According to r²SCAN+rVV10, the reaction AsH3(g) → AsH2* + H* (dissociative adsorption) at the two atoms of one dimer (bare Si and bare Si) on bromine-passivated (2×1) reconstruction of the silicon (001) surface, outside the reaction site (cell cross-section 2.36 nm² parallel to the surface) has a zero-point vibrational contribution to the activation energy out of the adsorbed precursor state of -0.09 eV, a ZPE correction to the transition state energy, referenced to the separated reactants of 0.00 eV, a ZPE correction to the adsorption energy of the unreacted adsorbed state of 0.09 eV and a ΔZPE of reaction (separated reactants → product) of 0.07 eV.
According to r²SCAN+rVV10, the reaction O-H* + InMe3 → O-InMe2* + CH4 (first ligand exchange) on α-cristobalite SiO2(101) with 4.9 single silanols per nm² (1.63 nm² cell) has a zero-point vibrational contribution to the activation energy out of the adsorbed precursor state of -0.09 eV, a ZPE correction to the transition state energy, referenced to the separated reactants of -0.05 eV, a ZPE correction to the adsorption energy of the unreacted adsorbed state of 0.04 eV and a zero-point energy correction to the reaction energy from the separated reactants to the separated products of 0.04 eV.